Simulation summary

When bis(tert-butylimido)bis(dimethylamido)molybdenum adsorbed on amorphous SiO2 with 4.1 OH per nm² (1.45 nm² cell) is calculated with HSE06-D3(BJ)//r2SCAN+rVV10 (remark: not checked against measurements; one patch of a glass that a learned potential made; the slab has a lower form), the E_ads of the molecule (negative = bound) is -1.43 eV.
When trimethylindium adsorbed on a full inhibitor layer of butanethiol (bound by BuSH → C4H9S* + ½ H2; 5.9 per nm²), less one molecule per cell, on clean (110) facet of Mo (1.54 nm² cell) is calculated with optB88-vdW//r2SCAN+rVV10 (remark: not checked against measurements), the E_ads of the molecule (negative = bound) is -0.58 eV.
When Mo(CO)6 adsorbed on a full inhibitor layer of HCOOH (bound by HCOOH + NH2* → CHO2* + NH3; 4.3 per nm²), less one molecule per cell, on amorphous Si3N4 film surface with NH2 and NH site densities of 4.3 and 4.3 nm⁻², respectively (1.16 nm² cell) is calculated with rev-vdW-DF2//r2SCAN+rVV10 (remark: not checked against measurements; one patch of a glass that a learned potential made; the slab has a lower form), the E_ads of the molecule (negative = bound) is -0.54 eV.
We ran rev-vdW-DF2//r2SCAN+rVV10 on (cyclopentadienyl)tris(dimethylamido)hafnium adsorbed on clean (0001) facet of Ru (1.01 nm² cell) (remark: this method missed its lab check on desorption; crowded by its periodic images) and found that its E_ads of the molecule (negative = bound) is -2.71 eV.
We ran rev-vdW-DF2//r2SCAN+rVV10 on bis(cyclopentadienyl)dihydridomolybdenum adsorbed on a full inhibitor layer of acetic acid (bound by AcOH + OH* → C2H3O2* + H2O; 5.4 per nm²) on a-Al2O3 with an OH site density of 7.2 sites/nm² (1.11 nm² cell) (remark: not checked against measurements; one patch of a glass that a learned potential made; the reference layer relaxed to a lower form; the slab has a lower form) and found that its E_ads of the molecule (negative = bound) is -0.54 eV.
When dichlorobis(cyclopentadienyl)hafnium adsorbed on a full inhibitor layer of aniline (bound by aniline → C6H6N* + ½ H2; 2.0 per nm²), less one molecule per cell, on clean (110) facet of W (1.48 nm² cell) is calculated with r2SCAN+rVV10 (remark: not checked against measurements), the E_ads of the molecule (negative = bound) is -1.72 eV.
We ran rev-vdW-DF2//r2SCAN+rVV10 on bis(ethylbenzene)molybdenum adsorbed on a full inhibitor layer of acetic acid (bound by AcOH → C2H3O2* + ½ H2; 5.6 per nm²), less one molecule per cell, on clean TiN(100) (1.78 nm² cell) (remark: not checked against measurements) and found that its E_ads of the molecule (negative = bound) is -0.84 eV.
We ran rev-vdW-DF2//r2SCAN+rVV10 on acetone adsorbed on clean (111) facet of Cu (0.88 nm² cell) (remark: this method missed its lab check on desorption) and found that its E_ads of the molecule (negative = bound) is -0.42 eV.
When acetic acid adsorbed on a-HfO2 with an OH site density of 6.7 sites/nm² (1.19 nm² cell) is calculated with r2SCAN+rVV10 (remark: not checked against measurements; one patch of a glass that a learned potential made), the E_ads of the molecule (negative = bound) is -1.33 eV.